First-principles data

[r2SCAN+rVV10] ClF₃(ads) on Si₀.₅Ge₀.₅(100)-(2×1)-H, with two H per dimer, one on each atom, associative (non-dissociative) adsorption at 0.82 nm⁻² (remark: one random arrangement of the alloy; at best metastable, as a reacted form is lower in r2SCAN+rVV10): shortest bond from adsorbate Cl to surface H = 1.71 Å, largest change in Cl-F bond length on adsorption = 0.142 Å